Calculations on the band of the C-C stretch of CH bonded to two C and Hf (one mode per cell) at the reacting site before the step O-H* + (O)2Hf(C5H5)(NMe2)* → (O)3Hf(C5H5)* + HNMe2 (earlier: HfCp(NMe2)3 binds at O-H and loses NMe2 as HNMe2, then the grafted group loses NMe2 as HNMe2 to another O-H) on amorphous SiO2 surface model (OH coverage = 4.1 nm⁻²) (cell area 1.5 nm²) with r²SCAN+rVV10 (remark: not checked against measurements; one small patch, and a learned potential made the glass) yield an absolute IR intensity A per cell (E-field perpendicular to the surface) of 2.8 km/mol.